Calculated properties

1. Al2Ba3Pt7 (R-3m, #166): r2SCAN average net Bader charge per Ba atom 1.26 e, average net Bader charge per Pt atom -1.13 e, average net Bader charge per Al atom 2.07 e
2. CrSO4·5H2O (P-1, #2): r2SCAN+U+rVV10 average net Bader charge per Cr atom 1.57 e, average net Bader charge per H atom 0.65 e, average net Bader charge per S atom 4.06 e, average net Bader charge per O atom -1.34 e
3. NiO3Tm (Pnma, #62): r2SCAN+U average net Bader charge per Tm atom 2.22 e, average net Bader charge per Ni atom 1.43 e, average net Bader charge per O atom -1.22 e
4. Co2InTi (Fm-3m, #225): r2SCAN average net Bader charge per Co atom -0.67 e, average net Bader charge per Ti atom 1.33 e, average net Bader charge per In atom 0.01 e
5. KGeO(PO4) (Pna21): r2SCAN average net Bader charge per K atom 0.88 e, average net Bader charge per Ge atom 2.62 e, average net Bader charge per P atom 3.89 e, average net Bader charge per O atom -1.48 e
6. IrNi2Pt2Rh2 (C2/m, #12): r2SCAN average net Bader charge per Ni atom 0.34 e, average net Bader charge per Rh atom 0.06 e, average net Bader charge per Ir atom -0.22 e, average net Bader charge per Pt atom -0.29 e
7. LaP5 (P21/m): r2SCAN average net Bader charge per La atom 1.78 e, average net Bader charge per P atom -0.36 e
8. MgPdSi (P2_1/c, #14): r2SCAN average net Bader charge per Mg atom 1.62 e, average net Bader charge per Pd atom -1.39 e, average net Bader charge per Si atom -0.23 e
9. NdCu3Ru4O12 (Im-3): r2SCAN+U average net Bader charge per Nd atom 2.22 e, average net Bader charge per Cu atom 1.15 e, average net Bader charge per Ru atom 1.80 e, average net Bader charge per O atom -1.07 e
10. AsMo5V6 (Immm, #71): r2SCAN average net Bader charge per V atom 0.70 e, average net Bader charge per Mo atom -0.59 e, average net Bader charge per As atom -1.22 e
11. Bi2Pb2S3Se2 (P-3m1, #164): r2SCAN+rVV10 average net Bader charge per Pb atom 1.05 e, average net Bader charge per Bi atom 1.17 e, average net Bader charge per Se atom -0.66 e, average net Bader charge per S atom -1.04 e
12. B2CaS6Sn (R-3, #148): r2SCAN average net Bader charge per Ca atom 1.57 e, average net Bader charge per Sn atom 1.71 e, average net Bader charge per B atom 1.80 e, average net Bader charge per S atom -1.15 e
13. Ag3CaSn4Sr2 (P-4m2, #115): r2SCAN average net Bader charge per Sr atom 1.41 e, average net Bader charge per Ca atom 1.35 e, average net Bader charge per Ag atom -0.60 e, average net Bader charge per Sn atom -0.60 e
14. C14H12O10Pb2S2 (P2_1/c, #14): r2SCAN+rVV10 average net Bader charge per Pb atom 1.57 e, average net Bader charge per H atom 0.08 e, average net Bader charge per C atom 0.19 e, average net Bader charge per O atom -1.35 e, average net Bader charge per S atom 3.39 e
15. Mn3O14P4Sr (P2_1/c, #14): r2SCAN+U average net Bader charge per Sr atom 1.73 e, average net Bader charge per Mn atom 1.61 e, average net Bader charge per P atom 3.87 e, average net Bader charge per O atom -1.58 e
16. FePt6Rh5 (Immm, #71): r2SCAN average net Bader charge per Fe atom 0.96 e, average net Bader charge per Rh atom 0.15 e, average net Bader charge per Pt atom -0.28 e
17. O8Se2SrU (P-1, #2): r2SCAN average net Bader charge per Sr atom 1.69 e, average net Bader charge per U atom 3.08 e, average net Bader charge per Se atom 2.09 e, average net Bader charge per O atom -1.12 e
18. MoNb (Cmmm, #65): r2SCAN average net Bader charge per Nb atom 0.39 e, average net Bader charge per Mo atom -0.39 e
19. I6InY (C2, #5): r2SCAN+rVV10 average net Bader charge per Y atom 1.98 e, average net Bader charge per In atom 1.23 e, average net Bader charge per I atom -0.54 e
20. AlMg30NiO32 (P4/mmm, #123): r2SCAN+U average net Bader charge per Mg atom 1.74 e, average net Bader charge per Ni atom 0.65 e, average net Bader charge per Al atom 2.58 e, average net Bader charge per O atom -1.74 e
21. Ru3Sb2Zr2 (R3m, #160): r2SCAN average net Bader charge per Zr atom 1.59 e, average net Bader charge per Ru atom -0.97 e, average net Bader charge per Sb atom -0.14 e
22. In3Mg4Rh (P4/mmm, #123): r2SCAN average net Bader charge per Mg atom 1.49 e, average net Bader charge per Rh atom -2.23 e, average net Bader charge per In atom -1.25 e
23. AsCoTa (Pnma, #62): r2SCAN average net Bader charge per Ta atom 1.20 e, average net Bader charge per Co atom -0.18 e, average net Bader charge per As atom -1.02 e
24. Sr3Mn2WO9 (P-3m1): r2SCAN+U average net Bader charge per Sr atom 1.64 e, average net Bader charge per Mn atom 1.81 e, average net Bader charge per W atom 3.17 e, average net Bader charge per O atom -1.30 e